According to ωB97M-V//ωB97X-D3(BJ), gaseous InCl3(NHMe2) (name: trichloro(dimethylamine)indium) has an In 5s character of the added electron's orbital in the geometry-optimised anion of 43 %, a Cl 3p character of the added electron's orbital in the geometry-optimised anion of 34 %, an In 5p character of the added electron's orbital in the geometry-optimised anion of 16 %, a portion of the geometry-optimised anion's extra-electron orbital falling outside the shells occupied in the free atoms of 4 % and a √⟨r²⟩ of the excess-electron orbital at the anion's equilibrium structure of 2.3 Å.
At the r²SCAN+rVV10 level, a single Cu adatom on a monolayer of Cu adopting the in-plane lattice of W(110) (remark: not checked against measurements; the added element's arrangement is assumed) shows an adatom migration barrier for hopping in the most favorable direction of 0.301 eV and a surface exchange barrier of 0.031 eV.
According to LAK on r²SCAN geometries, an O atom (neighbours In at 2.14 Å (which has 7 O), In at 2.15 Å (5 O), In at 2.21 Å (6 O), In at 2.41 Å (6 O); 2.91 Å from the defect) at an O vacancy holding two H (charge 0; as two H on metals; the missing O was bonded to 4 In; nearest metals In at 2.1 Å, In at 2.2 Å, In at 2.6 Å, In at 2.6 Å and In at 3.5 Å) in amorphous indium-gallium oxide (2:1 In:Ga) (remark: such values missed their lab check; a learned potential made the glass) has a ¹⁷O QCC (C_Q) of 3.67 MHz and an electric-field-gradient (EFG) asymmetry η of 0.31.
According to r²SCAN, Li migration by the interstitial mechanism in cubic Sc2O3 in Ia-3 (path: the lowest for long-range travel, charge +1) (remark: a rival form or path lies close; not checked against measurements) has a lowest principal value of the migration dipole tensor, P_saddle − ⟨P_ground⟩ with the ground state averaged over its orientations (positive when it dilates the lattice) of -4.4 eV, a ΔP2 (ΔP1 ≤ ΔP2 ≤ ΔP3), principal values of the saddle-point elastic dipole minus the orientation-averaged ground-state dipole, positive = expansive of 1.6 eV and a largest principal value of the saddle-point elastic dipole tensor relative to the orientationally averaged ground-state dipole tensor (positive for lattice expansion) of 3.2 eV.
At the ωB97M-V//ωB97X-D3(BJ) level, the gas-phase dissociative electron attachment e⁻ + Nb(NtBu)H → Nb(NtBu) + H⁻ (remark: not checked against measurements) shows a minimum energy thermochemically required for the reaction at 0 K of 2.13 eV.
At the r²SCAN level, a vacancy of O next to a vacancy of Si in α-quartz SiO2 in P3221 (net spin 0 μB at charge +2 and 1 μB at charge +1, in a metastable form at charge +2) (remark: a lower electronic state was found; it has rearranged away from the named sites; one charge is never the lowest (negative U); an unsure charge correction; one vibration describes it poorly; less sure for a partly filled level; one charge would lose its carrier to a band; from an extrapolated curve; such values missed their lab check) shows a S (q = +2, from the q = +1 geometry) of 63.
At the harmonic transition-state theory on r²SCAN+rVV10//rev-vdW-DF2 level, the reaction cyclo[CCCHCHCH]* → CCHCHCHC* on Si-terminated C49-TiSi2(021) (axes a < c < b) (remark: the same calculation in rev-vdW-DF2 missed its lab check on barriers; a much lower path may exist) shows a log10 kf(200 °C) in s⁻¹ of -2.7, a log10 kf(300 °C) in s⁻¹ of 0.2, a log10 kf(400 °C) in s⁻¹ of 2.3 and a log10 of the reverse rate coefficient in s⁻¹ at 300 °C of 1.8.
At the ωB97X-D3(BJ) level, gaseous HfCl2Br⁺ (singlet, cation of: bromodichlorohafnium) shows a Hf partial atomic charge (Hirshfeld) of 1.03 e, a per-atom Cl Hirshfeld charge of -0.03 e and a Br partial atomic charge (Hirshfeld) of 0.03 e.
At the transition-state theory on HSE06-D3(BJ)//r²SCAN+rVV10 level, the reaction [C4H9S]* + MoO2Cl2 → Cl* + [C4H9S]MoO2Cl at a full inhibitor layer of butanethiol (bound by BuSH + OH* → C4H9S* + H2O; 3.3 per nm²) on amorphous HfO2 with 6.7 OH per 100 Å² of surface (cell footprint 1.19 nm², gas pressure set to 10 Pa) (remark: not checked against measurements; from a constrained structure, not a true saddle; one patch of a glass that a learned potential made; the constraint may raise the top; the products lie above the transition state; with estimated vibrations) shows an Arrhenius activation energy referenced to the adsorbed state at 400 °C of 0.68 eV, a log10(k/s⁻¹) from the adsorbed state at 400 °C of 8.1 and a log10 of the reaction probability per impingement at T = 400 °C of -0.2.
According to r²SCAN+rVV10, single Zn atom on free-standing monolayer 1H-MoS2 with a V_MoS3 vacancy complex (one Mo and three neighbouring S, cut from the upper face) (adatom site after deposition from below) (remark: this method missed its lab check) has a z (mid-plane of the sheet = 0) of 0.01 Å.
According to r²SCAN+rVV10 on rescaled rev-vdW-DF2 geometries, S in place of one Cu atom 3.6 Å below the Cu(100) surface (remark: the same calculation in rev-vdW-DF2 missed its lab check on pure metals) has an E_sub (S from H2S(g) − H2(g), Cu to Cu(s)) of 0.79 eV and an E_segr from a like site at 5.4 Å depth to this site (negative if exothermic) of 0.13 eV.
At the rev-vdW-DF2 level, the reaction Ir(acac)3* → Ir(acac)2* + acac* on Ir(111) precovered with 1.2 acac per nm² (1.61 nm² cell, acac: acetylacetonate) (remark: this method missed its lab check on clean surfaces' barriers; the barrier may be far too high, as the path may not begin at the reactant's lowest pose; DFT didn't follow the whole path) shows a forward activation barrier from the adsorbed reactant of 1.32 eV.
At the RPBE//r²SCAN+rVV10 level, the reaction Si2H6(g) → SiH3* + SiH3* (dissociative adsorption) at the two atoms of one dimer (bare Si and bare Si) on Si(001)-(2×1):H with one C atom in the nearest like top-layer position not directly bonded to the reaction site, which is itself not part of the H coverage (surface supercell of 2.36 nm²) (remark: r2SCAN+rVV10 missed its lab check on barriers) shows a forward reaction barrier from the adsorbed state of 0.67 eV, a TS energy vs. separated reactants of 0.81 eV, a reverse barrier of 2.70 eV and an overall barrier height, largest energy difference between any state and a later, higher one of 0.81 eV.
At the scalar-relativistic MP2 level, a single gas-phase pair of neutral Ir and Au atoms (most stable electronic state found, E = 0 for the dissociated atoms) (remark: not checked against measurements; lacks spin-orbit coupling, which matters here) shows an interaction energy ΔE_int at 1.2 Å of 130.8 eV, an interaction energy ΔE_int at 1.3 Å of 83.08 eV, an interaction energy ΔE_int at 1.4 Å of 52.12 eV, an interaction energy ΔE_int at 1.5 Å of 32.28 eV, an interaction energy ΔE_int at 2 Å of 0.531 eV and an interaction energy ΔE_int at 2.2 Å of -1.731 eV.
At the ωB97X-D3(BJ) level, gaseous CH3CH(CH3)OCH3 shows a permanent dipole moment of 1.34 D.
At the LAK on r²SCAN geometries level, an In atom (neighbours O at 2.13, 2.16, 2.17, 2.17 and 2.26 Å; nearest metal Zn at 2.91 Å; 2.03 Å from the defect) at an O vacancy (charge +1; the missing O was bonded to 1 In and 2 Ga; nearest metals Ga at 1.8 Å, In at 2.0 Å, Ga at 2.2 Å, Zn at 3.4 Å and In at 3.6 Å) in amorphous In-Ga-Zn oxide (In:Ga:Zn = 2:1:1) (remark: a learned potential made the glass; this form is never the stable one in HSE06) shows an integrated s spin density within the atom's PAW sphere of 0.025 electrons, an α minus β p-electron population in the atom's PAW sphere of 0.028 electrons and an on-site d spin population (PAW sphere) of 0.011 electrons.
According to RPBE + transition-state theory with r²SCAN vibrations, a native Ni interstitial (Ni(i)) in NiAl (nickel monoaluminide) in Pm-3m, No. 221 (remark: the same calculation in r2SCAN missed its lab check on diffusion in compounds) has a log10 Dd (Dd in cm²/s, diffusivity of the defect itself, T = 300 °C) of -4.5.
At the r²SCAN+rVV10 level, a C atom (in a molecule with no bond to the surface; bonded to 3 H and C; one of 2 alike) of intact adsorbed iPrOH on hydroxylated (0001) surface of α-Al2O3 with a bridging OH density of 15.3 nm⁻² (surface coverage 0.73 nm⁻²) shows a C-H bond distance of 1.09 Å, an internuclear distance of the carbon-carbon bond of 1.52 Å and a z − z(top heavy atom of the adsorbate-free surface) of 3.3 Å.
At the r²SCAN+rVV10 level, an F atom (in F5Mo; bonded to Mo, and to Ti of the surface; one of 4 alike) of the adsorbed product of the step MoF6 → MoF5* + F* on bare TiN(100) (coverage 0.86 per nm²) (remark: the program warned about the relaxation's electronic state; may be in another magnetic state; the product may have lower forms) shows a F-Mo bond distance of 2.06 Å, an interatomic distance of the F-Ti bond (adsorbate to substrate) of 2.02 Å and a z − z(top heavy atom of the adsorbate-free surface) of 2.0 Å.
According to detailed balance with unit sticking on rev-vdW-DF2, Al(C2H5)2Cl on Al-terminated Al3Ti(110) (remark: this method missed its lab check on binding energies; some starts fell apart, so it may be short-lived) has a log10 k_des (s⁻¹) at 200 °C of 4.7, a log10 k_des (s⁻¹) at 300 °C of 6.9 and a log10 k_des (s⁻¹) at 400 °C of 8.4.
At the rev-vdW-DF2 level, the reaction CNC(CH3)NC* + O* → CNC(CH2)NC* + OH* on the Rh(111) surface (remark: this method missed its lab check) shows an E_act vs. separately adsorbed reactants of 1.56 eV.
At the DD-PBE0 level, Cl-doped amorphous In-Ga-O (one Cl_O, In:Ga = 1:5) (in place of an O atom that had three Ga nearest neighbors at 1.84, 1.84 and 1.92 Å) (remark: a learned potential made the glass; not checked against measurements; one site in one model; includes a lasting rearrangement of the glass) shows an E_CBM - E(+/-) of 0.52 eV.
According to HSE06, a substitutional S impurity (S(Si)) in Si (silicon) (net magnetization 1 μB (q = +1), 0 μB (q = 0)) (remark: such values missed their lab check) has a reorganization energy in charge state +1, from the optimized geometry of charge state 0 of 0.02 eV, a S (q = +1, from the q = 0 geometry) of 0.55, an effective phonon energy ħΩ in charge state +1, along the +1/0 configuration coordinate of 36 meV, a reorganization energy in charge state 0, from the optimized geometry of charge state +1 of 0.02 eV, a S (q = 0, from the q = +1 geometry) of 0.54 and an effective phonon energy ħΩ in charge state 0, along the +1/0 configuration coordinate of 36 meV.
According to rev-vdW-DF2, CH3NCH2 adsorbed on Ni-terminated δ-Ni2Si(100) (axes b < a < c) has a zero-point energy change on adsorption (ΔZPE) of 0.07 eV, a Bader net charge Q_ads of 0.04 e, a ΔΦ (after minus before adsorption) at one adsorbate per 1.05 nm² of -1.02 eV and an ω_max of the adsorbate (harmonic) of 3086 cm⁻¹.